First-principles data

With r2SCAN meta-GGA, we obtain for an As vacancy near the As-terminated In0.5Ga0.5As(001)/Al2O3 interface (6.8 Å into the In0.5Ga0.5As from interface 1, the upper As-terminated (001) face of In0.5Ga0.5As against Al2O3, site bonded to 2 Ga + 2 In) (remark: one site in one model; shallow levels aren't counted) a stable charge state q for E_F anywhere in the In0.5Ga0.5As band gap of 1 e. Calculations on P_i diffusion in NbAl3 [I4/mmm, no. 139] ((001) in-plane, fastest direction overall, P2 gas at 1 bar, extrapolated from infinite dilution assuming no compound forms) with RPBE + harmonic transition-state theory on rescaled r²SCAN geometries and vibrations (remark: not checked against measurements) yield a log10 permeability in atoms/(m·s) at 100 °C of -34.2, a log10 permeability in atoms/(m·s) at 400 °C of -11.1 and a log10 permeability in atoms/(m·s) at 800 °C of -0.3. Calculations on the N_S–Ta_W complex in tungstenite (WS2) [P63/mmc, no. 194] (polytype 2H, measured unit-cell dimensions, charge q = 0) with r2SCAN meta-GGA yield an average partial charge from Bader analysis of 2 sulfur atoms 4.0 Å away from the defect center of -0.69 e and a W Bader charge (one atom, 4.1 Å from the defect center) of 1.37 e. Calculations on an O atom (bonded to 3 Ga; 3.04 Å from the defect) at interstitial H (charge -1; as H on metal; nearest metals Ga at 1.6 Å, Ga at 1.8 Å, Ga at 2.8 Å, Ga at 2.8 Å and Ga at 3.0 Å) in Ga2O3 (amorphous) with HSE06 on r²SCAN geometries (remark: such values missed their lab check; a learned potential made the glass; usually not the lowest form at this charge; includes a lasting rearrangement of the glass) yield a ¹⁷O quadrupole coupling constant (C_Q) of 5.03 MHz. With r2SCAN meta-GGA, we obtain for vanadium (V, which isn't a vacancy) on Hf's site in HfSiO4 [I41/amd] (in its lowest form at each charge) (remark: the supercell may bias an open shell's anisotropy; not checked against measurements) a dΔE_f/dε for (001) in-plane biaxial strain (positive in tension), q = -2, ε_F = 0 at the VBM of -37 meV/%, a strain derivative of the defect formation energy for uniaxial stress along [100] (tensile strain positive), charge state -2, E_F at the VBM, minimum over defect orientations of -26 meV/% and a max ∂E_form/∂ε for [100] uniaxial stress, tension positive, maximum taken over orientations, charge state q = -2, ε_F = VBM of -10 meV/%. Calculations on the reaction O-Si(OMe)3* + H2O → O-Si(OH)(OMe)2* + MeOH (co-reactant's ligand exchange; following O-H* + Si(OMe)4 → O-Si(OMe)3* + MeOH; the grafted Si is bonded to one O of the surface) on α-cristobalite SiO2(101) with a single-silanol density of 4.9 nm⁻² (1.63 nm² surface cell) with transition-state theory on rev-vdW-DF2//r²SCAN+rVV10 (remark: r2SCAN+rVV10 missed its lab check on barriers; a higher saddle may lie on the way) yield a log_10 r for barrier crossing from the gas phase (r in s⁻¹ per unoccupied site, p = 1 Torr, T = 100 °C) of -5.1, a log_10 r for barrier crossing from the gas phase (r in s⁻¹ per unoccupied site, p = 1 Torr, T = 200 °C) of -4.1, a log_10 r for barrier crossing from the gas phase (r in s⁻¹ per unoccupied site, p = 1 Torr, T = 300 °C) of -3.4, a log_10 r for barrier crossing from the gas phase (r in s⁻¹ per unoccupied site, p = 1 Torr, T = 400 °C) of -2.9, a base-10 logarithm of the forward reaction rate constant (s⁻¹) from the adsorbed complex at 100 °C of -2.9 and a base-10 logarithm of the forward reaction rate constant (s⁻¹) from the adsorbed complex at 200 °C of -0.1. Calculations on the reaction acac* + HCOOH* → Hacac* + HCOO* on Ir(100) (Hacac: acetylacetone (enol), acac: acetylacetonate) with harmonic transition-state theory on optB88-vdW//rev-vdW-DF2 (remark: the same calculation in rev-vdW-DF2 missed its lab check on barriers; the barrier may be too low, as DFT didn't follow the whole path) yield a log10 of the reverse rate constant in s⁻¹ at 300 °C, per site at unit coverages of 6.5. Calculations on the etch step (*Si)(*SiH)2Si• + CH3F(g) → (*Si)(*SiH)2SiF + CH3(g) (the dangling bond taking F from CH3F) on Si(110), with one H on each top Si atom (1.25 nm² cell) with transition-state theory on RPBE//r²SCAN+rVV10 (remark: r2SCAN+rVV10 missed its lab check on barriers; semilocal DFT tends to lower or remove radicals' barriers) yield a common logarithm of the rate in s⁻¹ per empty site for crossing the barrier from the gas at 1 Torr and 25 °C of -10.0, a common logarithm of the rate in s⁻¹ per empty site for crossing the barrier from the gas at 1 Torr and 250 °C of -4.0 and a common logarithm of the rate in s⁻¹ per empty site for crossing the barrier from the gas at 1 Torr and 600 °C of -0.5. Calculations on a Ga atom (neighbours O at 1.78, 1.81 and 1.90 Å; H at 1.67 Å; nearest metal Ga at 3.09 Å; 1.67 Å from the defect) at an O vacancy holding one H (charge +1; as H on metal; the missing O was bonded to 2 In and 1 Ga; nearest metals Ga at 1.9 Å, In at 1.9 Å, In at 2.5 Å, Ga at 2.9 Å and Zn at 3.0 Å) in amorphous In-Ga-Zn-O (In:Ga:Zn = 2:3:1) with LAK ΔSCF on r²SCAN geometries (remark: not checked against measurements; a learned potential made the glass; without the cell's charged background, about 0.2 eV higher per unit of positive charge) yield a Ga 2p binding energy relative to the average for gallium in the defect-free film of 0.49 eV. With HSE06 on r²SCAN geometries, we obtain for an In atom (bonded to 5 O; 3.23 Å from the defect) at interstitial H (charge -1; as a hydroxyl; nearest metals In at 2.6 Å, In at 2.6 Å, In at 2.9 Å, In at 3.2 Å and In at 3.5 Å) in amorphous In-Ga-O with In:Ga = 3:1 (remark: such values missed their lab check, which had only other elements; a learned potential made the glass; metals trap two of the electrons, and in HSE06 such forms are almost never as stable as charge +1) a ¹¹⁵In quadrupolar coupling constant C_Q of 353 MHz. With r²SCAN ΔSCF, we obtain for Mg on Si's site next to P on C's site in 4H-SiC [P63mc] (4H polytype, charge -1, on the C site with 4 Si at 1.89 Å and the Si site with 4 C at 1.88 to 1.89 Å, atom: Mg with 4 C at 2.04 to 2.58 Å and 1 P at 2.32 Å, part of the defect) (remark: such values missed their lab check, which had only other elements; the frozen core may make Mg's shifts 10 to 20% too large) a Mg 2p core-level binding energy shift relative to substitutional Mg on the Si site in charge state -2 of 0.52 eV, an initial-state Mg 2p binding-energy shift with respect to the Mg_Si defect with charge -2 of 0.60 eV and a final-state contribution to the Mg 2p core-level shift relative to Mg on the Si site in charge state -2 of -0.08 eV. With HSE06 hybrid DFT, we obtain for tetragonal (P42/nmc) ZrO2 with Pr on 12.5% of the cation sites and compensating vacancies on 3.12% of the O sites (stress-free, one quasi-random Zr28Pr4O62 cell) (remark: the same calculation in r2SCAN+rVV10 missed its lab check) an average low-frequency dielectric constant at constant strain of 44.8, a smallest principal static relative permittivity, strain-clamped of 25.6, an intermediate principal value of the clamped static dielectric tensor of 38.6 and a highest principal static k value at fixed strain of 70.2. With optB88-vdW//rev-vdW-DF2, we obtain for N2 on Mo(110) with preadsorbed ethylbenzene (1.7 molecules/nm²) (1.75 nm² cell, PhEt: ethylbenzene) (remark: the same calculation in rev-vdW-DF2 missed its lab check on clean surfaces; the search may have missed a lower arrangement of the layer) an adsorption energy (negative values indicate binding) of -1.53 eV. With r²SCAN with HSE06 band edges, we obtain for the Ag_i defect in α-BeO (remark: a lower state may be missing; less sure for a partly filled d or f shell; the carriers may be the host's own; an unsure finite-size correction; a charge may not be stable; the host's gap may be too narrow) a (2+/3+) thermodynamic transition level above the valence band edge of 0.56 eV and a (2+/3+) thermodynamic transition level below the conduction band edge of 9.01 eV. Calculations on H2 adsorbed on (110)-oriented, Al/Ir-terminated IrAl after predeposition of 3.9 Al atoms per nm² (1.02 nm² surface supercell) with optB88-vdW//rev-vdW-DF2 (remark: the same calculation in rev-vdW-DF2 missed its lab check on clean surfaces; it may split as it lands) yield an adsorption energy penalty vs. the clean surface (positive = weaker binding) of -0.02 eV. Calculations on gaseous MoF3 (name: molybdenum trifluoride) with G0W0@ωB97X-D3(BJ)//ωB97X-D3(BJ) (remark: not checked against measurements) yield an ionisation energy of occupied level 1, counted from the highest, degenerate levels grouped of 9.9 eV, an ionisation energy of occupied level 2, counted from the highest, degenerate levels grouped of 10.1 eV, an ionisation energy of occupied level 3, counted from the highest, degenerate levels grouped of 15.1 eV, an ionisation energy of occupied level 4, counted from the highest, degenerate levels grouped of 15.4 eV, an ionisation energy of occupied level 5, counted from the highest, degenerate levels grouped of 16.2 eV and an ionisation energy of occupied level 6, counted from the highest, degenerate levels grouped of 16.5 eV. Calculations on the gas-phase reaction Ru(cymene) + Si(OH)3(Si(OH)3) → Ru(Si(OH)3)2(cymene) (second reactant: a molecular model of an oxygen vacancy, which is an Si-Si bond; surface modeled: silica; cymene: p-cymene) with r²SCAN-D4//ωB97X-D3(BJ) (ωB97X-V for some structures) (remark: not checked against measurements; the new group bends back onto the metal, which a surface may not allow) yield an enthalpy of reaction at 298 K of -315.8 kJ mol⁻¹. Calculations on the reaction Al(CH3)2* → AlCH3* + CH3* (decomposition of an adsorbed fragment; the group's CH3 moves to a surface Ga atom that is bonded to its site, and its Al atom bonds to a surface P atom that is two bonds from its site) at two bonded surface atoms (Ga-CH3 and P-Al(CH3)2) on GaP(110) slab, otherwise clean (1.25 nm² surface cell) with r²SCAN+rVV10 (remark: the surface rearranged as it relaxed) yield a zero-point correction to the activation barrier (from the start of the path) of 0.00 eV. Calculations on the reaction Rh(C2H4)2(Cp)* → Rh(cyclo[CCHCHCHCH])(C2H4)2* + H* on Rh(211) precovered with 11.2 H per nm² (1.78 nm² cell) with r²SCAN+rVV10//rev-vdW-DF2 (remark: the same calculation in rev-vdW-DF2 missed its lab check on clean surfaces' barriers; the slab's lower magnetic state isn't used) yield a saddle-point energy with respect to the gaseous reactant of -2.19 eV. With ωB97M-V/SMD//B3LYP-D4, we obtain for the first transition state in the aqueous cleavage of the Si-O bond of Si(CH3)2-O in the ring Si(CH3)2O(SiH2O) (a cluster model of a low-k organosilicate) by acid hydrolysis with H3O⁺ (3 further explicit waters, etchant at 1 mol/L, associative path; at this point: Si-O forms) a Wiberg bond index (WBI) for the Si-O bond to the departing group of 0.64, a central Si atomic charge (IAO) of 1.69 e, an IAO charge on the leaving O of -0.97 e and a forming-bond Si–O Wiberg index of 0.08. Calculations on the Se_O defect in bixbyite In2O3 (net spin moment: 0 μB for charge +2, 1 μB for charge +1) with HISS (remark: one charge is never the lowest (negative U); such values missed their lab check) yield an E_rel (q = +2, from the q = +1 geometry) of 2.15 eV, a dimensionless Huang–Rhys coupling constant S for the defect relaxing in charge state +2 from its charge +1 geometry of 55, an effective vibrational quantum ħΩ at charge +2 along the generalized coordinate Q between charge states +2 and +1 of 37 meV and an effective vibrational quantum ħΩ at charge +1 along the generalized coordinate Q between charge states +2 and +1 of 23 meV. Calculations on a surface Ge atom (bonded to 3 Ge, and to N of the adsorbate; 0.5 Å below the adsorbate-free surface's top heavy atom; one of 2 alike) beside intact adsorbed ZrCp(NMe2)3 on bare (100)-oriented germanium surface with asymmetric dimers in a primitive (2×2) pattern (θ = 0.78 nm⁻²) with r²SCAN ΔSCF on r²SCAN+rVV10 geometries (remark: its lab check passed, but had no case like this; a 3p hole stands in for the 3d one) yield a Ge 3d5/2 BE (vs. E_vac of the adsorbate-free surface, one-point calibration to experiment) of 34.22 eV, a Ge 3d5/2 core-level shift with respect to the substrate line of 0.42 eV, a Ge 3d5/2 initial-state shift vs. the substrate line of 0.33 eV and a relaxation contribution to the Ge 3d5/2 chemical shift with respect to the substrate peak of 0.09 eV. Calculations on vacancy-mediated La diffusion in Ta2C [P-3m1, no. 164] (occupying the Ta lattice site, associated with a missing Ta atom) with PBEsol on r²SCAN geometries (remark: not checked against measurements; activation energies built on it missed their lab check) yield a migration barrier within the (001) plane of 4.84 eV, an E_m (3D), upper bound of 6.91 eV and a highest saddle-point energy for solute jumps, relative to the most stable solute–vacancy pair of 4.84 eV. Calculations on one impact of a neutral 50 eV Ar atom on bare W(110) (incident at 30° from the normal, on a line that passes 1.73 Å from W at the top and 0.96 Å from W at the top, slab at 0 K, at the moment of the greatest force on the projectile) with PBEsol on r²SCAN geometries (remark: not checked against measurements; one trajectory, not a mean) yield a system potential energy measured from that of the unperturbed target and the free projectile of 32.01 eV. With HSE06 hybrid DFT, we obtain for an O vacancy with 2 F atoms added near the interface between amorphous Al2O3 and β-Ga2O3(-201) (0.7 angstroms inside the Al2O3 (amorphous) from interface 2) (remark: one site in one model) a net spin polarization N↑ − N↓ in charge state 0 of 0.00 μB. Calculations on a C dangling bond (backed by three C, a C on a Si site of the top layer) with added NH2 near the interface of SiO2 on the polar faces of 4H-SiC (model 4) (1.1 Å into the 4H-SiC from interface 1, the Si face, (0001), of 4H-SiC against SiO2) with r2SCAN meta-GGA (remark: one site in one model; the site was built around H, so may be tight; a lower structure may be missing; its depth differs with its charge; not checked against measurements) yield a NH2-radical binding energy (bound if >0), q = 0 before and after binding of 3.22 eV, a binding energy (positive if bound) relative to a free NH2 radical (Fermi level at mid-gap of 4H-SiC) of 3.22 eV and a binding energy (positive if bound) relative to a free NH2 radical (Fermi level at the CBM of 4H-SiC) of 3.22 eV. With PBEsol ΔSCF on r²SCAN+rVV10 geometries, we obtain for a Cl atom (in AlCl2; bonded to Al) of reacted AlCl3 (split into AlCl2 (on Hf and O) and Cl (on Hf)) on hydroxylated monoclinic HfO2(001), with 7.6 bridging OH per nm² (coverage 0.95 per nm²) (remark: its lab check passed, but had no case like this; other products may be lower) a Cl 2p3/2 BE (vs. E_vac of the adsorbate-free surface, one-point calibration to experiment) of 203.53 eV. With G0W0@ωB97X-D3(BJ)//ωB97X-D3(BJ), we obtain for gaseous Mo(C2H4)(CO) (name: carbonyl(ethylene)molybdenum) (remark: not checked against measurements; a ground state's spin is unsure) an ionisation energy of occupied level 7, counted from the highest, degenerate levels grouped of 13.9 eV, an ionisation energy of occupied level 8, counted from the highest, degenerate levels grouped of 14.9 eV, an ionisation energy of occupied level 9, counted from the highest, degenerate levels grouped of 15.4 eV, an ionisation energy of occupied level 10, counted from the highest, degenerate levels grouped of 15.5 eV, an ionisation energy of occupied level 11, counted from the highest, degenerate levels grouped of 16.0 eV and an ionisation energy of occupied level 12, counted from the highest, degenerate levels grouped of 16.2 eV. With PBEsol ΔSCF on r²SCAN+rVV10 geometries, we obtain for a C atom (bonded to H and 2 C; one of 3 alike) of intact adsorbed pyridine on fluorinated wurtzite-phase ZnO(10-10) carrying 11.9 F/nm² (θ = 0.75 nm⁻²) (remark: not checked against measurements; the surface is metastable, as it has a lower form; a bond of the surface opens) a C 1s core-electron binding-energy shift relative to C bonded to H and 2 C in pyridine vapor, mean over 3 such atoms of 0.81 eV. Calculations on magnesium- and tin-codoped wurtzite GaN, with 16.7% and 16.7% of cation sites occupied, respectively (zero external stress, random alloy modelled by one Ga32Mg8Sn8N48 SQS) with r²SCAN+rVV10 yield a (Z*_11 + Z*_22)/2 of N, mean, with axis 3 along c of -2.62 e and a Z*_33(N), mean, with axis 3 along c of -2.76 e. Calculations on the Mg_C defect in C [Fd-3m, no. 227] (defect conc. 1E20/cm³, zero charge, 2 unpaired e⁻) with PBEsol (partly with r²SCAN force constants) + T-matrix and Boltzmann transport (remark: the same calculation in r2SCAN missed its lab check; leaves out scattering by the defect's spin or reorientation; rough, as its spin state depends on the k-points; sensitive to a small gap between the defect's levels) yield an avg. phonon-defect relaxation rate 1/τ_def (f = 4 THz) of 88 ns⁻¹, an avg. phonon-defect relaxation rate 1/τ_def (f = 6 THz) of 120 ns⁻¹, an avg. phonon-defect relaxation rate 1/τ_def (f = 8 THz) of 530 ns⁻¹, an avg. phonon-defect relaxation rate 1/τ_def (f = 12 THz) of 220 ns⁻¹, an avg. phonon-defect relaxation rate 1/τ_def (f = 16 THz) of 220 ns⁻¹ and an avg. phonon-defect relaxation rate 1/τ_def (f = 24 THz) of 160 ns⁻¹. With LAK on r²SCAN geometries, we obtain for an O atom (bonded to 4 In; 3.41 Å from the defect) at an O vacancy (charge 0; the missing O was bonded to 2 In and 1 Ga; nearest metals In at 1.6 Å, Ga at 1.7 Å, In at 2.2 Å, In at 3.1 Å and Zn at 3.5 Å) in amorphous In-Ga-Zn-O (In:Ga:Zn = 3:1:1) (remark: such values missed their lab check; a learned potential made the glass; the sign means little, as η is near 1) a ¹⁷O quadrupole coupling constant (C_Q) of -1.38 MHz.